DFT results

Measurements on LuAlO3 (Pnma) find a refractive index of 1.94 (298 K, Ce-activated). r2SCAN shifted to the HSE06 gap gives LuAlO$_{3}$ (P6$_{3}$/mmc) a RI (long-wavelength limit) of 1.86, an ε$_{∞}$ of 3.45, a n(589 nm) of 1.88, a birefringence Δn at long wavelengths of 0.048, a birefringence at 589 nm of 0.049 and an Abbe coefficient of 56. r2SCAN+U shifted to the HSE06 gap gives LiCu2UCl8 (P-1) a RI (long-wavelength limit) of 1.94, an ε$_{∞}$ of 3.75, a n(589 nm) of 1.67, a birefringence Δn at long wavelengths of 0.188, a birefringence at 589 nm of 0.135 and a lowest photon energy with direct absorption coefficient α$_{dir}$ ≥ 1 μm⁻¹ of 1.58 eV. r2SCAN+rVV10 shifted to the HSE06 gap predicts that ordered SiTe$_{0.5}$Se$_{1.5}$ (Cm) has a RI (long-wavelength limit) of 2.38, an ε$_{∞}$ of 5.69, a n(589 nm) of 2.54, a birefringence Δn at long wavelengths of 0.342, a birefringence at 589 nm of 0.404 and a lowest photon energy with direct absorption coefficient α$_{dir}$ ≥ 1 μm⁻¹ of 2.73 eV. r2SCAN shifted to the HSE06 gap gives HfZrO4 (P21/c) a RI (long-wavelength limit) of 2.04, an ε$_{∞}$ of 4.17, a n(589 nm) of 2.08, a birefringence Δn at long wavelengths of 0.111, a birefringence at 589 nm of 0.116 and an Abbe coefficient of 39.